Calculated properties

PBEsol gives CoPdNiSi6 [Imm2] a cell volume per atom of 13.6 A^3/atom.